A film, in (100) orientation, of Mn$_{3}$Ga$_{2}$Al$_{2}$ (about 8 Å thick (on the ordered crystal's own axes)) was studied in HSE, where its net moment equals 1.43 μB/atom. W$_{3}$MoSe$_{4}$Te$_{4}$ in Pm was studied in r²SCAN+rVV10, where its density of states within about 0.4 eV of the Fermi level equals 0.245 states/eV per atom. Within PET-MAD-S 1.6 (machine-learned potential), Sr2PtAuAl12 in I4/mmm is found to have a shear modulus (Hill average) of 47.31 GPa, a Young's modulus (Hill average) of 118.0 GPa, a highest zone-centre vibration of the computed cell of 406.1 cm⁻¹, an energy of mixing from SrPtAl6 and SrAuAl6 in the P4/mmm structure of -4.977 meV/atom, a Poisson's ratio (Hill average) of 0.247 and a longitudinal speed of sound in a polycrystal of 5.546 km/s. Hg$_{4}$SeS$_{3}$ in Cm was studied in HSE, where its theoretical band gap equals 0.32 eV. Within TASK, a neutral Ca vacancy (site 1 of 2) in Ca$_{3}$CrN$_{3}$ in Cmcm (28-atom cell) is found to have a density of states within about 0.4 eV of the Fermi level of 0.205 states/eV per atom, a spin polarisation near the Fermi level of 59.68 % and a net spin moment of the cell of 2 μB. A film with its surfaces parallel to the (111) planes of WFr2Br6 (thickness ≈ 12 Å, indices referred to the ordered cell, I substituted for the outermost Br) was studied in HSE, where its theoretical band gap equals 0.00 eV. Within PBEsol+SOC, the (111) surface plane of Mn$_{3}$Ir in Pm-3m (6.2 Å film) (remark: doubtful: the cells may be in different spin or electronic states, so their differences needn't come from the stated change) is found to have a net moment of 0.51 μB/atom. The (100) surface plane of TiVGe in P4/nmm (10.6 Å film) was studied in r²SCAN+rVV10, where its surface energy equals 2.79 J/m2. A neutral V vacancy in VRuCoNi in Pmmm (32-atom cell, from the pure elements) was studied in GGA-PBEsol, where its defect formation energy equals 3.49 eV. A film, in (100) orientation, of Ru$_{4}$Ir$_{4}$Co (about 8 Å thick (on the ordered crystal's own axes), with Pt for the outermost Ir) was studied in r²SCAN, where its work function equals 4.68 eV. Within HSEsol, the (110) surface plane of Ni$_{4}$Si in I4/m (3.8 Å film) is found to have a work function of 4.87 eV. Within HSE03, the (001) surface plane of Ti$_{8}$Al in I4/mmm (5.9 Å film) (remark: doubtful: it includes the strain energy of another functional's geometry) is found to have a surface energy of 1.86 J/m2. Within vdW-DF3-opt2, BaGa2Te4 in Cccm is found to have a volume of 34.7 Å³/atom. Within r²SCAN, KAg$_{3}$Cl$_{5}$F in Amm2 is found to have a mean distance from F to its 2 nearest neighbours of 2.278 Å. An As-on-P substitution in Ag$_{2}$PO$_{4}$ in Fddd (1 in 6) was studied in BEEF-vdW (remark: doubtful: it includes the strain energy of another functional's geometry), where its substitution energy equals 3.83 eV. Within r²SCAN, Ca$_{2}$PdPtIn in C2 is found to have an energy of formation of -0.88 eV/atom. Within DFT-LDA, 1T''-VTe$_{2}$ is found to have a theoretical band gap of 0.00 eV. A Mo-on-Fe substitution (site 3 of 4) in Fe$_{4}$Co$_{7}$Pt$_{3}$ in P4mm (25% Mo) was studied in HSE, where its density of states within about 0.4 eV of the Fermi level equals 0.332 states/eV per atom, its spin polarisation near the Fermi level equals -21.74 %, its net spin moment of the cell equals 25.3 μB and its largest spin moment on one atom equals 3.348 μB. Within HSE, the (10-10) surface plane of CoNiGe in P-62m (11.4 Å film) is found to have a density of states within about 0.2 eV of the Fermi level of 0.233 states/eV per atom, a spin polarisation near the Fermi level of -10.73 % and a largest spin moment on one atom of 1.847 μB. A Ca-on-Sc substitution in Sc$_{2}$C in P-3m1 (1 in 18) was studied in vdW-DF2, where its density of states within about 0.4 eV of the Fermi level equals 0.853 states/eV per atom. The (010) surface plane of NaNiO$_{2}$ in P2$_{1}$/c (7.5 Å film) was studied in GGA-PBEsol, where its density of states within about 0.2 eV of the Fermi level equals 0.395 states/eV per atom, its spin polarisation near the Fermi level equals 52.43 % and its largest spin moment on one atom equals 1.185 μB. Within r²SCAN, As substituting for Te (site 3 of 7) in Cd3Zn4Te7 in P1 (1 in 14) is found to have a substitution energy of 1.42 eV. Within r²SCAN, a neutral interstitial O atom in Cr$_{2}$Rh$_{3}$ in I4/mmm (25-atom cell) is found to have a largest shift of a host atom of 0.270 Å. Within HSE, N substituting for O (3-fold site) in AgPd2AuO4 in P2/m (1 in 12) is found to have a theoretical widest gap near the Fermi level of 0.311 eV and a theoretical gap between filled and empty levels of 0.000 eV. Within SG4, a Pb-on-Si substitution in beta1-Ni$_{3}$Si (1 in 8) is found to have a density of states within about 0.4 eV of the Fermi level of 0.674 states/eV per atom. Within GGA-PBEsol, a film, in (11-20) orientation, of LaScSe$_{2}$ (about 12 Å thick (on the ordered crystal's own axes)) is found to have a density of states within about 0.2 eV of the Fermi level of 0.552 states/eV per atom. An As-on-Si substitution (site 6 of 11) in SnSi$_{11}$ in Pm (1 in 22) was studied in TPSS (remark: doubtful: it includes the strain energy of another functional's geometry), where its substitution energy equals 0.37 eV. PdNi$_{5}$ in P-6m2 was studied in HSE (remark: doubtful: the run may have ended in a false, metastable or unconverged electronic or spin state), where its net moment equals 0.75 μB/atom. Within OFR2, Fe$_{11}$Si$_{5}$ in Pm-3m (remark: doubtful: the average over energy may be far from the value at the Fermi level itself, and can even change the other way) is found to have a spin polarisation near the Fermi level of 46.17 %. An Al-on-Sn substitution (site 2 of 2) in ZrNbSn$_{2}$S$_{8}$ in Pm (1 in 8) was studied in HSE06+D3(BJ), where its density of states within about 0.4 eV of the Fermi level equals 0.149 states/eV per atom. The (110) surface of TaCu5 in P4/mmm (7.7 Å film) was studied in GGA-PBEsol, where its density of states within about 0.2 eV of the Fermi level equals 0.608 states/eV per atom. The (010) surface plane of LaAsS in Pnma (9.8 Å film) was studied in HSE, where its theoretical band gap equals 0.00 eV.